{"compound": "cubic barium metastannate", "observed": "shear modulus 99.9 GPa (cubic, ceramic, 298 K, about 95% dense), Young's modulus 244 GPa (cubic, ceramic), Poisson's ratio 0.22 (cubic, ceramic)", "method": "DFT-PBE", "shear modulus (Hill average) [GPa]": 91.95, "Young's modulus (Hill average) [GPa]": 222.7, "elastic constant C11 [GPa]": 251.7, "elastic constant C12 [GPa]": 66.93, "elastic constant C44 [GPa]": 91.68, "Poisson's ratio (Hill average)": 0.211}